Compound	System	Functional	Remark	Result
a-SiO2 with a surface OH coverage of 4.1 per nm²	WF6 adsorbed on a full inhibitor layer of bis(dimethylamino)dimethylsilane (bound by SiMe2(NMe2)2 + H* → SiC4H12N* + C2H7N; 2.1 per nm²), 1.45 nm² supercell, gas pressure 10 Pa	transition-state theory on optB88-vdW//r2SCAN+rVV10	not checked against measurements; one patch of a glass that a learned potential made; the slab has a lower form; with estimated vibrations	common logarithm of the fraction of sites occupied by the intact molecule at equilibrium at 400 °C, disregarding reactions -8.2
amorphous Si3N4 with 4.3 NH2 and 4.3 NH per nm²	bis(acetylacetonato)dioxomolybdenum adsorbed, 2.33 nm² cell, gas at 10 Pa	transition-state theory on optB88-vdW//r2SCAN+rVV10	not checked against measurements; one patch of a glass that a learned potential made; the slab has a lower form	common logarithm of the fraction of sites occupied by the intact molecule at equilibrium at 250 °C, disregarding reactions -3.3